DFT results

MgCo6Si5Ge (P-6m2) was studied in r²SCAN (remark: doubtful: the cell and its end members may not have kept one structure), where its ΔE<sub>mix</sub> vs. P6/mmm MgCo<sub>6</sub>Ge<sub>6</sub> and P6/mmm MgCo<sub>6</sub>Si<sub>6</sub> equals 14.31 meV/atom.